Simulation summary

TaWS4 (space group Cm), sheet, 1 layer by MS2 (remark: doubtful: the gap is so narrow that the bands may be crossed or inverted) => calculated electronic band gap 0.1 eV
In2WO6 (space group P42/mnm), (001) surface, 19.3 Å film by WC => ionization potential (IP) 4.6 eV
Nb4AsP3 (space group Pmm2) by AM05 => mean density of states in a window of roughly ±0.4 eV centred on E_F 0.280 states/eV per atom
(101) ZrGeSb surface (space group P4/nmm), film 13.8 angstroms in thickness by MACE-MPA-0 (machine-learned potential) => surface formation energy 1.1 J/m^2
(110) rock-salt cesium chloride surface (space group Fm-3m), film 12.2 angstroms in thickness by PBEsol => ionization potential (IP) 5.5 eV [lab value: CsCl (Pm-3m): ionisation energy = 7.71 eV (photoelectric threshold)]
scandium(III) telluride (space group R-3m) by r²SCAN (remark: doubtful: it includes the strain energy of another functional's geometry) => enthalpy of formation -1.4 eV per atom
palladium, film, in (111) orientation,, thickness ≈ 9 Å, Pt substituted for the outermost Pd by PBEsol => average nearest-neighbor distance 2.733 Å, thickness excluding van der Waals radii 6.763 Å, d_NN between a substituted site and the rest of the film 2.766 Å
indium gallium aluminum arsenide In2Ga2AlAs5 (space group Cm), (010) surface plane, film 4.1 angstroms in thickness by LDA => calculated direct gap E_g,dir 1.699 eV
HfTiSi2 (space group Pmc21) by PBE => lattice constant a 3.718 Å, b-axis length 5.146 Å, unit-cell parameter c 6.751 Å
lutetium scandium tantalum oxide LuScTa2O8 (space group P2), W on the Ta site (W_Ta) (site 1 of 2), 1-in-4 replacement by PBEsol => substitution energy 3.7 eV
HfSiO4 (space group Cmmm), (010) surface, 6.6 Å film by PBE => ionization potential (IP) 7.3 eV
Sc2F3Br3 (space group R3), atomically thin sheet, 5-layer stack by LDA (remark: doubtful) => ionization potential (IP) 3.9 eV